We ran r²SCAN ΔSCF on r²SCAN+rVV10 geometries on an N atom (in C12H31GaN3; bonded to H, 2 C and Ga; donating an H bond to O) of reacted Ga(NEt2)3 (turned into C12H31GaN3 (with H from the slab, on O)) on (101) surface of α-cristobalite SiO₂ with a single-silanol density of 4.9 nm⁻² (adsorbed at a surface density of 0.61 × 10¹⁴ per cm²) (remark: not checked against measurements; other products may be lower) and found that its core-level N 1s binding-energy shift (relative to N bonded to 2 C and Ga in gaseous Ga(NEt2)3) is 2.72 eV, its initial-state part of the N 1s shift (relative to N bonded to 2 C and Ga in gaseous Ga(NEt2)3) is 2.94 eV and its final-state (screening) part of the N 1s shift (relative to N bonded to 2 C and Ga in gaseous Ga(NEt2)3) is -0.22 eV.
We ran rev-vdW-DF2 on Ru(EtCp)2 adsorbed on Ru(10-15) precovered with 11.8 H per nm² (1.69 nm² of surface per periodic cell) (remark: an adsorbate's ring lies on the surface, and has nearly left its metal; an adsorbed state may be short-lived) and found that its net atoms-in-molecules (AIM) charge of the adsorbate is -0.39 e, its Δφ on adsorption is -1.42 eV and its upper end of the adsorbate's harmonic vibrational spectrum is 3143 cm^-1.
We ran r2SCAN meta-GGA on an O atom (bonded to 1 In, 1 Ga and 1 Zn at 1.85 to 2.07 Å) in a-In–Ga–Zn–O with cation ratio In:Ga:Zn = 2:1:2 (defect-free, melt-quenched sample 6) (remark: such values missed their lab check; a learned potential made the glass) and found that its NQCC C_Q for ¹⁷O is 5.14 MHz and its asymmetry η_Q of the quadrupole coupling tensor is 0.41.
When LuCu₂ [Imma, no. 74] is calculated with PBEsol + Boltzmann transport (remark: the same calculation in r2SCAN missed its lab check), the phonon-limited electrical resistivity along a at 295 K is 12.2 micro-ohm cm, the electrical resistivity due to phonon scattering at 295 K, current along b is 19.1 micro-ohm cm, the ρ_c(295 K), phonon-limited is 24.3 micro-ohm cm and the orientationally averaged phonon-limited resistivity at 295 K is 17.1 micro-ohm cm.
When a surface In atom (bonded to 4 O, and to 2 F of the adsorbate; 1.7 Å below the adsorbate-free surface's top heavy atom) beside reacted MoF6 (split into F5MoO (with O from the slab, on In) and F (on In)) on hydroxylated bixbyite In₂O₃(111) surface with 3.4 bridging OH groups per nm² (adsorbed at a surface density of 0.56 × 10¹⁴ per cm²) is calculated with r²SCAN on r²SCAN+rVV10 geometries (remark: other products may be lower), the ground-state partial charge on In from Bader analysis is 1.99 e and the Bader charge of In with the core hole (hole charge included) is 2.44 e.
We ran r2SCAN meta-GGA on a Zn atom (neighbours O at 1.91, 2.02 and 2.03 Å; H at 1.54 Å; nearest metal Ga at 3.04 Å; 1.54 Å from the defect) at an O vacancy with one H 3.3 Å away (charge -1; as H on metal; the missing O was bonded to 2 Ga and 1 Zn; the metals nearest to the vacant site are Ga at 1.6 Å, In at 2.0 Å, Ga at 2.2 Å, Zn at 3.3 Å and In at 3.7 Å) in a-In–Ga–Zn–O with cation ratio In:Ga:Zn = 10:1:1 (remark: such values missed their lab check; a learned potential made the glass; it may ionize in a larger cell; metals trap two of the electrons, and in HSE06 such forms are almost never as stable as charge +1; includes a lasting rearrangement of the glass) and found that its ⁶⁷Zn quadrupole coupling C_Q (eQV_zz/h) is 28.8 MHz and its asymmetry η_Q of the quadrupole coupling tensor is 0.51.
We ran PBE0-D3(BJ)/SMD//B3LYP-D4 with 12 explicit outer waters on Co(C₂H₃O₂)₂(H₂O)₄(aq) + C₂H₃O₂⁻ = Co(C₂H₃O₂)₃(H₂O)₃⁻ + H₂O (ligand, in any protonation state: acetate) (remark: the same calculation in ωB97M-V/SMD missed its lab check; the method's mean absolute error on like measurements is 3.3 log units) and found that its lg K for complex formation at 25 °C is 1.7.
When the band of the Al-O stretch of OH bonded to two Al and Hf (one mode per cell) at the reacting site before the step O-HfCl3* + H2O → O-HfCl2(OH)* + HCl (earlier: HfCl4 binds at O-H and loses Cl as HCl) on surface-hydroxylated α-Al₂O₃(0001) with bridge-bonded OH at an areal density of 15.3 nm⁻² (cell covering 1.4 square nanometres) is calculated with r²SCAN+rVV10, the mean bond length ⟨r⟩ of the stretching bonds is 1.861 Å and the bond-projected interatomic force constant in Cartesian coordinates is 7.0 eV/Å².
We ran HSE06-D3(BJ) on r²SCAN+rVV10 geometries on one B atom on free-standing monolayer h-BN with a four-atom hole (one N and its three neighbours) (remark: barely checked against measurements) and found that its atomic binding energy at the strongest binding site (free-atom reference, exothermic positive) is 11.39 eV and its change in adsorption energy from the pristine sheet to the deepest site, negative if more strongly bound is -10.80 eV.
We ran HSE06 hybrid DFT on Ga on Ge's site in rutile GeO2 [P42/mnm] (charge 0, spin 1/2, about Cs symmetry, nucleus: Ge with 6 O at 1.83 to 2.00 Å, 2.0 Å from the atom with the most spin) and found that its site spin magnetisation (Voronoi-cell integration) is -0.008 electrons, its PAW-sphere s spin population of the atom is -0.002 electrons, its spin-up minus spin-down p occupation in the atom's PAW sphere is -0.006 electrons and its d-projected spin magnetization within the atom's PAW sphere is -0.002 electrons.
When one impact of a neutral 50 eV Ar atom on initially bare Si(100), with buckled dimers (p(2×2)), after adding 13.5 F per nm² (incident along the normal, aimed at a point 0.1 Å from the highest Si atom, on a line that passes 1.30 Å from F 0.8 Å above the top and 1.50 Å from F 0.6 Å above the top, slab at 0 K, at the moment of the greatest force on the projectile) is calculated with r²SCAN+rVV10 on r²SCAN geometries (remark: not checked against measurements; one trajectory, not a mean), the system potential energy measured from that of the unperturbed target and the free projectile is 25.38 eV.
When an ordered monolayer of the carboxylic acid C12H25NO2 (R-COOH → RCOO* + H*, R = 11-aminoundecyl, H* on a surface anion) on uncoated AlN(10-10) substrate is calculated with rev-vdW-DF2 (remark: this kind of calculation missed its lab check), the most favourable monolayer density in terms of energy per molecule (of 2.59, 3.24 and 4.32) is 3.24 molecules/nm².
When BN in the cubic F-43m structure with 3.12% of the B atoms replaced by C (2.7×10²¹ cm⁻³) (periodic array of neutral dopants, at the undoped r2SCAN lattice, a competing form, site symmetry -43m) is calculated with r2SCAN meta-GGA (remark: not checked against measurements), the energy above the ground-state defect configuration with 3m site symmetry is 0.44 eV, the mean NN distance d_NN of C is 1.511 Å and the distance of C from the ideal lattice position is 0.00 Å.
When the band of the symmetric C-H stretch of CH3 bonded to Si (3 modes per cell) at the reacting site after the step Ge-H* + SiMe3(NMe2) → Ge-SiMe3* + HNMe2 on Ge(111), with one H on each top Ge atom (1.2 nm² cell) is calculated with r²SCAN+rVV10 (remark: the product may have lower forms), the mean bond length ⟨r⟩ of the stretching bonds is 1.095 Å and the bond-projected interatomic force constant in Cartesian coordinates is 29.9 eV/Å².
We ran harmonic transition-state theory on rev-vdW-DF2 on the reaction Ti(C6H6)2* → Ti(cyclo[CCHCHCHCHCH])(C6H6)* + H* on Si-terminated C54-TiSi2(111) precovered with 3.9 N(CH3)2 per nm² (1.82 nm² cell) (remark: this method missed its lab check on clean surfaces' barriers; the surface itself rearranges; the layer rearranges into a higher form than its reference, and a lower one may exist; the search may have missed a lower arrangement of the layer; may be too fast, as any rise to the separated fragments isn't counted) and found that its log10(k_f/s⁻¹) at 200 °C is -7.5, its log10(k_f/s⁻¹) at 300 °C is -4.3, its log10(k_f/s⁻¹) at 400 °C is -2.0 and its log10 of the unblocked reaction probability per gas-surface encounter at 300 °C (no blocking by the layer) is -16.7.
We ran PBEsol at r²SCAN's lattice on Be on Ga's site in wurtzite GaN [P63mc] (charge -1, C3v symmetry, local vibrational mode: the 2nd highest of 2, in a phonon gap) (remark: its lab check passed, but had no case like this) and found that its harmonic wavenumber ν̃ is 455 cm^-1.